First-principles data

compound  functional  remark  interface separation energy [J/m^2]
hexagonal La (0001) deposited on cubic BAs (110)  r2SCAN+rVV10  this method failed a lab check: work of separation  2.34